MgZnSe2 in P-4m2, interstitial Cr, an ordered alloy
functional: r2SCAN+rVV10
Bader charge on Cr for defect charge state q = +3: 1.24 e
Bader charge on Cr for defect charge state q = +2: 1.07 e
Bader charge on Cr for defect charge state q = +1: 0.75 e
Bader charge on Cr for defect charge state q = 0: 0.74 e

4H-SiC in P6$_3$mc, #186, defect pair of H at an interstitial site and Cl substituting for C, quasi-cubic (k) C site, total magnetic moment 1 μB for q = +1 and 0 μB for q = 0, metastable configuration for q = 0
functional: DD-r2SCAN
remark: depends on the cell's size; such values missed their lab check
spectral width of the emission at T = 0 K (h⁺ capture, initial q = 0): 0.48 eV

a 5-atom Fe cluster on Co(0001), lowest form found, unreacted with the surface
functional: RPBE
remark: the same calculation in r2SCAN+rVV10 missed its lab check
energy per atom to break the cluster up completely into isolated adatoms on the surface: 0.28 eV
single-atom removal energy, referenced to an isolated adatom on the surface: 0.47 eV
energy per metal atom referenced to the bulk phase of the metal: 0.56 eV
E$_b$/n relative to isolated gas-phase atoms (positive = bound): 3.71 eV
ΔE of fission into supported clusters of size 3 and 2: 0.70 eV

a free-standing (100) film of 8 cation layers cut from tetragonal (P42/nmc) Hf0.5Zr0.5O2, indexed on a 3.6 × 3.6 × 5.2 Å cell, Hf and Zr in alternate planes, with 1 × (3 O replaced by 2 N) on each face per 37 Å² cell
functional: one-shot HSE06 on r2SCAN+rVV10 orbitals and geometries
remark: not checked against measurements; it may have no barrier to the lower form; only metastable; the k-mesh can miss a band edge
electron affinity χ referenced to the bulk CBM on the side with the higher vacuum level: 1.14 eV
electron affinity from the bulk CBM at the surface with the lower vacuum level: 0.92 eV

monoclinic Ga$_2$O$_3$, defect pair of Li at an interstitial site and Zn substituting for Ga, charge +2, spin 1, on the Ga site with 4 O at a mean 1.84 Å, about Cs symmetry
functional: HSE06
total spin population on the Ga atoms: -0.04 electrons
total spin population on the Li atoms: 0.01 electrons
total spin population on the O atoms: 2.04 electrons
total spin population on the Zn atoms: 0.00 electrons

Al(CH3CH(CH2)CH3)(CH3) adsorbed on Al-terminated D023-ZrAl3(110)
functional: r2SCAN+rVV10//rev-vdW-DF2
remark: the same calculation in rev-vdW-DF2 missed its lab check; some starts fell apart, so it may be short-lived
formation energy, ΔE$_{form}$, using solid Al, CH$_4$ gas and H$_2$ gas as references: 2.61 eV

ZnO, defect pair of Li at an interstitial site and Cu substituting for Zn, charge +1, spin 1/2, about C1 symmetry, nucleus: Cu with 4 O at 1.87 to 2.29 Å and 1 Li at 2.41 Å, part of the defect and with the most spin
functional: DD-PBE0 on HSE06 geometries
remark: transition-metal guests' couplings missed their lab check; much of the isotropic part may be the PAW potential's error; the orbital term is left out, and may be large
isotropic ⁶³Cu HFCC: -168 MHz

a shorted capacitor of polar (Pca21) HfO2 (001) between Mo(110) electrodes, 8 cation planes thick, bcc Mo strained to fit the film, abrupt single-domain model, polarization counted from cubic fluorite, with 1 O added for each outermost cation at its top interface, polarized away from the top interface
functional: PBEsol with a finer k-mesh on r2SCAN+rVV10 geometries
remark: the same calculation in HSE06 missed its lab check
conduction-band offset from the electrode Fermi level (P away from the interface): 1.98 eV
Φ$_n$ (P pointing toward the interface): 2.06 eV
Schottky barrier for holes Φ$_{Bp}$ (P away from the contact): 2.40 eV
φ$_{Bp}$ at the interface where P points from the film into the electrode: 2.31 eV

zircon (ZrSiO$_4$), defect pair of H at an interstitial site and a vacancy on the O sublattice, charge 0, spin 1/2, about Cs symmetry, nucleus: Zr with 7 O at 2.14 to 2.29 Å, with the most spin
functional: DD-PBE0 on HSE06 geometries
remark: not checked against measurements; this charge is never the stable one
quadrupole interaction constant eQV_zz/h for zirconium-91: 12.9 MHz

surface step CpIr(cod)* → CpIr(cyclo[CCH$_2$CH$_2$CHCHCH$_2$CH$_2$CH])* + H* on the Ir(111) surface, cod: 1,5-cyclooctadiene
functional: harmonic transition-state theory on optB88-vdW//rev-vdW-DF2
remark: the same calculation in rev-vdW-DF2 missed its lab check on barriers; an adsorbate's ring lies on the surface, and has nearly left its metal
log10 of the site-normalized backward rate constant in s⁻¹ at unit coverages, 300 °C: -13.2

amorphous Ga-Zn oxide (Ga:Zn = 1:5), Zn atom (neighbours O at 1.95, 1.99 and 2.01 Å; H at 1.74 Å; nearest metal Zn at 2.89 Å; 1.74 Å from the defect) at an O vacancy holding one H (charge 0; as H on metal; the missing O was bonded to 1 Ga and 2 Zn; nearest metals Ga at 1.6 Å, Zn at 1.9 Å, Zn at 1.9 Å, Zn at 2.9 Å and Ga at 3.2 Å)
functional: LAK on r2SCAN geometries
remark: not checked against measurements; a learned potential made the glass; it may ionize in a larger cell; the isotropic part lacks core polarization; this form is never the stable one in HSE06
Fermi contact term a$_{iso}$ for ⁶⁷Zn: -21.4 MHz
⁶⁷Zn hyperfine tensor eigenvalue closest to zero: -16.3 MHz
intermediate-magnitude principal component of the zinc-67 hyperfine interaction: -22.5 MHz
⁶⁷Zn hyperfine principal value (largest in magnitude): -25.5 MHz

zinc-blende ZnS in F-43m, #216, Bi substituting for S
functional: DD-RSH-CAM
d$_{min}$(Bi–Zn), q = +3: 2.69 Å
off-centre displacement of the Bi atom at charge +3: 1.06 Å
d$_{min}$(Bi–Zn), q = +2: 2.86 Å
off-centre displacement of the Bi atom at charge +2: 0.02 Å
d$_{min}$(Bi–Zn), q = +1: 2.62 Å
off-centre displacement of the Bi atom at charge +1: 0.04 Å